First-principles data

MS-B86bl predicts that the Se_I defect in FrIBrCl (space group R3m) (site fraction 1/8) has a calculated widest gap near the Fermi level of 1.679 eV and a calculated gap between filled and empty levels of 0.000 eV.

HSE06 hybrid DFT gives the (11-20) surface of CsRhSe2 (space group P-3m1) (7.7 Å film) a calculated band gap of 1.29 eV.